Computed values

Crystal & System & Theory & Remark & Initial-state O 1s core-level binding energy shift relative to the O average in the defect-free film [eV] & Initial-state oxygen 1s core-electron binding energy minus that of the same atom without the defect [eV] \\
\hline
amorphous In-Ga oxide (In:Ga = 2:1) & O atom (bonded to 3 In and 1 Ga; 3.32 Å from the defect) at an O vacancy holding one H (charge -1; as H on metal; the missing O was bonded to 2 In and 1 Ga; nearest metals In at 1.4 Å, In at 1.9 Å, Ga at 2.2 Å, In at 3.4 Å and In at 3.4 Å) & DFT-r2SCAN & not checked against measurements; a learned potential made the glass; metals trap two of the electrons, and in HSE06 such forms are almost never as stable as charge +1; without the cell's charged background, about 0.2 eV higher per unit of positive charge; with the core hole its sign may differ & 0.46 & 0.27 \\
a-InGaZnO$_4$ (low density, 5.24 g/cc) & O atom (bonded to 1 In, 1 Ga and 1 Zn; 3.62 Å from the defect) at an O vacancy holding two H (charge 0; as two H on metals; the missing O was bonded to 2 In and 2 Zn; nearest metals Zn at 2.1 Å, In at 2.2 Å, Zn at 2.6 Å, In at 3.2 Å and Ga at 3.4 Å) & DFT-r2SCAN & not checked against measurements; a learned potential made the glass; includes a lasting rearrangement of the glass; with the core hole its sign may differ & -0.01 & -0.04 \\
amorphous 4:2:3 indium-gallium-zinc oxide & O atom (bonded to 3 In; 3.96 Å from the defect) at interstitial H (charge -1; as H on metal; nearest metals In at 1.8 Å, In at 2.2 Å, Zn at 2.4 Å, In at 2.5 Å and In at 3.1 Å) & DFT-r2SCAN & not checked against measurements; a learned potential made the glass; usually not the lowest form at this charge; without the cell's charged background, about 0.2 eV higher per unit of positive charge; with the core hole its sign may differ & -0.18 & -0.12 \\
amorphous In-Ga-Zn oxide (In:Ga:Zn = 1:2:1) & O atom (bonded to 1 In, 1 Ga and 1 Zn; 1.98 Å from the defect) at interstitial H (charge +1; as a hydroxyl; nearest metals Ga at 2.4 Å, Ga at 2.4 Å, Zn at 2.4 Å, Ga at 2.7 Å and Zn at 2.9 Å) & DFT-r2SCAN & not checked against measurements; a learned potential made the glass; without the cell's charged background, about 0.2 eV higher per unit of positive charge; with the core hole its sign may differ & -0.34 & 0.15 \\